First-principles data

Task: estimate the RPA+ on HSE06's orbitals result for the N–vacancy pair moving on the O sublattice in rutile SnO₂ (+1 charge state) (remark: this method missed its lab check).
Answer: [0 0 1] migration barrier 2.01 eV

Task: estimate the HSE06 on a learned potential's paths result for Zn vacancy diffusion in ordered Cd₀.₁₂₅Zn₀.₈₇₅Se [F4̄3m, #216] (ion charge: 2, path: the easiest).
Answer: migration energy barrier 1.21 eV

Task: estimate the HSE06 result for diffusion of interstitial Cu in anatase TiO₂ [I4₁/amd, #141] (+1 charge state).
Answer: migration barrier for 3D diffusion 0.56 eV

Task: estimate the RPA+ on r²SCAN's orbitals result for diffusion of interstitial C in θ-Al₂O₃ (-2 charge state) (remark: this method missed its lab check).
Answer: [0 1 0] migration barrier 1.25 eV